Simulation summary

At the r²SCAN+rVV10 level, H2O adsorbed on a full inhibitor layer of 2,2,6,6-tetramethyl-3,5-heptanedione (enol) (bound by Hthd → C11H19O2* + ½ H2; 1.3 per nm²) on clean tungsten (110) surface (1.48 nm² surface unit cell) shows a change in the cell's dipole moment on adsorption (positive if its positive end points outward) of 0.11 e Å, a change in work function on adsorption of -0.14 eV, a zero-point correction to the adsorption energy of 0.07 eV and a harmonic entropy of adsorption (250 °C, 1 bar) of -137 J/(mol K).
According to HSE06 ΔSCF on r²SCAN+rVV10 geometries, an F atom (bonded to Ga of the surface; accepting an H bond from O) of reacted HF (split into F (on Ga) and H (on O)) on amorphous InGaZnO4 with 6.9 OH per nm² (coverage 0.86 per nm²) (remark: not checked against measurements; one small patch, and a learned potential made the glass; the surface is metastable, as it has a lower form; other products may be lower) has a core-level F 1s binding-energy shift (relative to F bonded to H in gaseous HF) of -5.13 eV.
According to PBEsol, MgO in the rock-salt structure with Be occupying 1 of the 16 Mg sites in the cell (R3m phase, (001) film, biaxial strain of 0%, a ≤ b in pseudocubic notation) (remark: not checked against measurements) has a lattice constant a of 4.197 Å, a lattice constant b of 4.197 Å, a lattice constant c of 4.197 Å, a volume per formula unit of 18.48 Å³ and a largest deviation of a cell angle from 90° of 0.2 degrees.
According to PBEsol (partly with r²SCAN force constants) + T-matrix and Boltzmann transport, Sb on B's site in zinc-blende BP in F-43m (charge +2, no free-carrier scattering) (remark: the same calculation in r2SCAN missed its lab check on dopants that give free carriers; from a small supercell, whose images affect the defect strongly) has a lattice thermal conductivity at 300 K (1e17 defects/cm³) of 487 W/(m K), a lattice thermal conductivity at 300 K (1e18 defects/cm³) of 445 W/(m K), a lattice thermal conductivity at 300 K (1e19 defects/cm³) of 323 W/(m K), a lattice thermal conductivity at 300 K (1e20 defects/cm³) of 139 W/(m K) and a lattice thermal conductivity at 300 K (1e21 defects/cm³) of 39.6 W/(m K).
At the r²SCAN level, a Zn atom (bonded to 4 O; 2.62 Å from the defect) at an O vacancy holding one H (charge -1; as H on metal; the missing O was bonded to 1 In, 1 Ga and 2 Zn; nearest metals Ga at 1.5 Å, Zn at 1.9 Å, Zn at 2.6 Å, In at 2.7 Å and Ga at 3.6 Å) in a-In–Ga–Zn–O with cation ratio In:Ga:Zn = 1:3:2 (remark: not checked against measurements; a learned potential made the glass; it may ionize in a larger cell; metals trap two of the electrons, and in HSE06 such forms are almost never as stable as charge +1; without the cell's charged background, about 0.2 eV higher per unit of positive charge; with the core hole its sign may differ) shows an initial-state Zn 1s binding-energy shift (relative to its element's mean in the defect-free film) of 0.25 eV and an initial-state Zn 1s binding-energy shift (relative to the same atom without the defect) of -0.19 eV.
At the HSE06 level, a C atom (bonded to 1 H at 1.08 Å and 3 Si at 1.85 to 1.89 Å; bonded to the added H; 2.2 Å into the 4H-SiC from the interface) at a Si vacancy with added 4 H (charge 0; 1.9 Å into the 4H-SiC from the interface) in a stack of SiO2/4H-SiC(11-20) system with nitrogen incorporation (remark: one small model of the interface) shows an intrinsic-atomic-orbital (IAO) charge of C (ground state) of -1.02 e.
At the transition-state theory on r²SCAN+rVV10 (no better than guessing on published processes) level, the initial uptake of RuO4 after the inhibitor 1,3-dimethylimidazol-2-ylidene (100 Pa; a layer with a one-molecule gap in each cell wherever it stays, which leaves SiO2 with none) on uncovered TiN(100) compared with amorphous SiO2 having an OH density of 4.1 nm⁻² (precursor pressure of 10 Pa) (remark: this method missed its lab check on sticking probabilities; first steps on ideal surfaces, not a film's selectivity; one patch of a glass that a learned potential made; the limits are for a further step that takes 1 s or no time; the slab has a lower form; this approach missed its lab check on selectivity; uptake on SiO2 may be too high; uptake on TiN(100) may be too high) shows a lower limit of log10 of the uptake rate on TiN(100) over that on SiO2 (150 °C) of 11.3, a lower limit of log10 of the uptake rate on TiN(100) over that on SiO2 (250 °C) of 10.0, a lower limit of log10 of the uptake rate on TiN(100) over that on SiO2 (350 °C) of 9.1, a upper limit of log10 of the uptake rate on TiN(100) over that on SiO2 (150 °C) of 23.4, a upper limit of log10 of the uptake rate on TiN(100) over that on SiO2 (250 °C) of 22.0 and a upper limit of log10 of the uptake rate on TiN(100) over that on SiO2 (350 °C) of 21.1.
According to r²SCAN, As-substituted SnO2 (P42/mnm, Sn-site dopant fraction x = 4.17%, N_As = 1.1×10²¹ cm⁻³) (periodically doped with neutral impurities, r2SCAN cell parameters from before doping, excluding SOC) (remark: not checked against measurements) has a shift on doping of the lowest level into which the conduction band edge splits of -0.329 eV, a spectral weight of the lowest level into which the conduction band edge splits of 90 %, a shift on doping of the second-lowest level into which the conduction band edge splits of 2.017 eV and a spectral weight of the second-lowest level into which the conduction band edge splits of 8 %.
At the rev-vdW-DF2 + harmonic transition-state theory level, outward fluorine transport at the (0001)-oriented ruthenium surface (1.7 F atoms/nm², from its most stable site 2.15 to 4.3 Å deep to that on the surface) (remark: not checked against measurements) shows a log10 of the rate constant in s⁻¹ (200 °C) of -1.3, a log10 of the rate constant in s⁻¹ (300 °C) of 1.2 and a log10 of the rate constant in s⁻¹ (400 °C) of 2.9.
According to DD-PBE0 on HSE06 geometries, Al-site Ga in sapphire (Al2O3) (charge -1, spin 1/2, about C3 symmetry, nucleus: O with 4 Al at 1.82 to 2.03 Å, 4.2 Å from the atom with the most spin, mean of 3 alike) (remark: this charge is never the stable one; the sign means little, as η is near 1) has a quadrupole coupling eQVzz/h of ¹⁷O of 2.17 MHz.
According to HISS, O vacancy near the amorphous HfO2/amorphous SiO2 interface (2.0 Å into the amorphous HfO2 from interface 1, total charge +1, reaction: H in the O vacancy → the vacancy + H on a nearby anion) (remark: one path at one site in one model; not checked against measurements) has a forward barrier of 3.09 eV.
According to PBEsol on r²SCAN+rVV10 geometries, an isolated slab with 8 metal-atom layers built from bulk P42/nmc Hf0.5Zr0.5O2 in the (100) orientation (2 H2O adsorbed on each side of the slab per 37 Å² cell, Hf and Zr on alternating planes, indexed to a 3.6 × 3.6 × 5.2 Å bulk cell) (remark: the same calculation in r2SCAN+rVV10 missed its lab check) has a surface energy (mean of both faces, relative to the crystal and free H2O at 0 K) of 0.09 J/m².